Computed values

## an O vacancy with 2 N in place of 2 O beside it near the interface of amorphous SiO2 on amorphous InGaZnO4, 0.3 Å into the amorphous SiO2 from interface 1
DFT-r2SCAN results
remark: one site in one model; a metastable level in HSE06; involves a charge at which two N have bonded as N2 or its anion; the defect moves or rebonds away from this site; includes a wider rearrangement of the stack; the same calculation in HSE06 missed its lab check
transition level above valence band of amorphous InGaZnO4 (+2/+1): 0.68 eV

## bare (001) face of tetragonal W₂N adopting the β-Mo₂N structure, ordered monolayer of the carboxylic acid C19H38O2 (R-COOH → RCOO* + ½ H2, R = octadecyl), 3.64 molecules per nm², 2 per cell
BEEF-vdW on rev-vdW-DF2 geometries results
remark: not checked against measurements; the uncoated surface has a lower, rebuilt form
reaction energy per molecule (from the uncoated surface and the gas, negative if favourable): -3.74 eV